Simulation summary

[TM] (001) monoclinic NiCo2Se4 surface (space group C2/m, No. 12), film thickness 5.3 Å: work function = 4.95 eV
[v2-sregTM] (101) HfAgGe2 surface (space group P4/nmm, No. 129), film thickness 10.7 Å: work function = 4.88 eV
[DFT (r2SCAN)] (100) BaCu2Sb2 surface (space group P4/nmm, No. 129), film thickness 9.3 Å: work function = 3.86 eV
[DFT (r2SCAN)] SrCu2As2, (100)-oriented film, ≈11-Å-thick layer with the outermost Cu substituted by Ag, indices in the ordered crystal's lattice basis: work function = 3.92 eV
[DFT (r2SCAN)] Au5Ag, (10-10) film, about 9 Å thick ({11-20} on the underlying hexagonal axes), with Cu for the outermost Au: work function = 4.41 eV
[DFT (PBEsol)] (11-20) PtAu3 surface (space group R-3m, No. 166), film thickness 7.1 Å: work function = 5.11 eV
[BEEF-vdW] (110) Sc5PdGa4 surface (space group P4/mmm, No. 123), film thickness 9.4 Å: work function = 3.94 eV
[DFT (PBEsol)] (11-20) RuIr3 surface (space group R-3m, No. 166), film thickness 5.4 Å: work function = 4.96 eV